DFT results

beta-cristobalite SiO2 (I-42d) was studied in SCAN (remark: doubtful: it includes the strain energy of another functional's geometry), where its relative energy (rutile phase = 0) equals -108.3 meV/atom.